Computed values

Within r2SCAN, BeZn₃Te₄ [R3m] (sheared by +6.75% between the [11̄00] and [0001] axes) is found to have a mean nearest-neighbour distance of 2.556 angstrom, a distance from tellurium to the closest atom in its first coordination shell of 2.446 angstrom and a longest Te–X distance (X = first-shell neighbor) of 2.647 angstrom. Within r2SCAN, Cd₂YBiO₆ [R3] is found to have an E_form of -1.83 eV atom⁻¹. Within MN15-L, Sc2ZrN3 [Immm] is found to have a DOS within ~0.2 eV of E_F of 0.177 states/eV per atom. LuRh₂PtB [P4/mmm] was studied in rev-vdW-DF2, where its second-order elastic constant C33 equals 387.5 GPa, its second-order elastic constant C44 equals 59.60 GPa, its Voigt-Reuss-Hill Poisson ratio ν_VRH equals 0.315, its isotropic aggregate V_P equals 4.867 km/s, its aggregate shear-wave velocity V_S equals 2.530 km/s and its elastic-constant Debye temperature T_D equals 344.5 K. GaBr₂I [P6₃/mmc] (-1.5% (112̄0) biaxial strain) was studied in LDA (remark: doubtful: it relaxed to a cell whose proportions differ from the given one's by over 8%), where its volume per atom equals 35.3 Å^3/atom. V3Zn6Al2Ga [C2/m] (at 4 GPa) was studied in BEEF-vdW, where its DOS within ~0.4 eV of E_F equals 0.404 states/eV per atom. Within r2SCAN+SOC, Hf2Ta3VC6 [P3m1] is found to have an E_form of -0.84 eV atom⁻¹. LaFeO₃ [Imma] was studied in r2SCAN, where its DOS within ~0.2 eV of E_F equals 0.171 states/eV per atom, its DOS spin polarization near E_F equals -21.65 % and its max. atomic spin moment m_s equals 4.032 μ_B. In the lab, LaFeO3 (Pnma) shows an ordered moment of 4.6 μB (for Fe). Hg2InAlBr4 [Cm] was studied in r2SCAN, where its bulk modulus B_0 equals 9 GPa. Ti2AgCu [P4mm] was studied in MS-PBEl, where its volume per atom equals 15.5 Å^3/atom. KAlSeTe [I2₁2₁2₁] (uniaxial strain ε = +3.6% along [010]) was studied in mBEEF, where its calculated smallest direct gap equals 3.249 eV. MgCdCo₂O₄ [R3m] was studied in r2SCAN (remark: not the ground state), where its E_form equals -1.50 eV atom⁻¹. Ba₃SrCl₄Br₄ [I4mm] was studied in r2SCAN, where its theoretical density equals 3.854 g/cc, its mean nearest-neighbour distance equals 3.164 angstrom, its a-axis lattice constant equals 7.460 angstrom, its lattice parameter c equals 14.88 angstrom, its mean separation ⟨d⟩ between strontium and its 8 closest neighbors equals 3.160 angstrom and its mean separation ⟨d⟩ between barium and its 8 closest neighbors equals 3.252 angstrom. Within r2SCAN+SOC, NbVN [P4/nmm] is found to have an E_form of -1.00 eV atom⁻¹. Within BLYP+D3, Ag2CdZn3AlGaS8 [P1] is found to have a volume per atom of 21.0 Å^3/atom. Ti₂MoNbRu₄ [P4/mmm] was studied in r2SCAN+D3(BJ), where its DOS within ~0.2 eV of E_F equals 1.067 states/eV per atom.